Calculated properties

Q: What does optB88-vdW//rev-vdW-DF2 give for bond cleavage in BH₃* to yield BH₂* and H* on Ru(0001) with an acetylacetonate adlayer of 2.5 ligands nm⁻² (1.59 nm² cell, acac: acetylacetonate) (remark: the same calculation in rev-vdW-DF2 missed its lab check on clean surfaces' barriers; any barrier to entering the layer is left out; the top lies below the separated reactants or products)?
A: The transition-state energy referenced to the vapour-phase reactant is -2.47 eV.

Task: estimate the rev-vdW-DF2 result for the reaction Mo(CH2CHCH2)Cp(CO)2* → Mo(cyclo[CCHCHCHCH])(CH2CHCH2)(CO)2* + H* on Mo(110) precovered with 1.7 (Cp) per nm² (simulation cell of 1.75 nm² in the surface plane) (remark: this method missed its lab check on clean surfaces' barriers).
Answer: transition-state energy referenced to the vapour-phase reactant -3.92 eV and transition-state destabilization relative to the clean surface, both energies referenced to the gas (positive = less stable) 0.30 eV

Q: What does RPBE//rev-vdW-DF2 give for the reaction Cu(hfac)2* → Cu(CF3C(O)CC(CF3)O)(hfac)* + H* on Al-terminated θ-CuAl2(001) precovered with 3.8 CH3 per nm² (1.83 nm² cell, hfac: hexafluoroacetylacetonate) (remark: the surface itself rearranges; the search may have missed a lower arrangement of the layer)?
A: The transition-state energy referenced to the vapour-phase reactant is 1.26 eV.

Q: What does r²SCAN+rVV10//rev-vdW-DF2 give for the elementary step RhCl(PF₃)₂* → RhCl(PF₃)* + PF₃* over Rh(111) in the presence of 3.8 preadsorbed NH species per nm² (simulation cell of 1.57 nm² in the surface plane) (remark: the same calculation in rev-vdW-DF2 missed its lab check on clean surfaces' barriers; the slab's lower magnetic state isn't used)?
A: The transition-state energy referenced to the vapour-phase reactant is -3.48 eV and the transition-state destabilization relative to the clean surface, both energies referenced to the gas (positive = less stable) is 0.19 eV.

Task: estimate the optB88-vdW//rev-vdW-DF2 result for the reaction Al(iPr-amd)I2* → Al(iPr-amd)I* + I* on Al/Co-terminated CoAl(110) (iPr-amd: N,N'-diisopropylacetamidinate) (remark: the same calculation in rev-vdW-DF2 missed its lab check; the program warned about an electronic state).
Answer: transition-state energy referenced to the vapour-phase reactant -3.36 eV

Q: What does rev-vdW-DF2 give for the reaction Ir(acac)3* → Ir(CH3C(O)CC(CH3)O)(acac)2* + H* on Ir(111) precovered with 1.2 acac per nm² (1.61 nm² cell, acac: acetylacetonate) (remark: this method missed its lab check on clean surfaces' barriers; any barrier to entering the layer is left out)?
A: The transition-state energy referenced to the vapour-phase reactant is -1.38 eV.

Task: estimate the r²SCAN+rVV10//rev-vdW-DF2 result for SiBr₃I(ads) → SiBr₂I(ads) + Br(ads) on Si-terminated tetragonal MoSi₂(112) (remark: the same calculation in rev-vdW-DF2 missed its lab check).
Answer: transition-state energy referenced to the vapour-phase reactant -0.71 eV

Task: estimate the r²SCAN+rVV10//rev-vdW-DF2 result for the reaction SiCl2* → SiCl* + Cl* on Ni/Si-terminated NiSi(111) precovered with 3.5 Cl per nm² (simulation cell of 1.16 nm² in the surface plane) (remark: the same calculation in rev-vdW-DF2 missed its lab check on clean surfaces' barriers; the saddle has no imaginary mode on a rigid slab; the surface itself rearranges; the layer rearranges into a higher form than its reference, and a lower one may exist; any barrier to entering the layer is left out).
Answer: transition-state energy referenced to the vapour-phase reactant -2.03 eV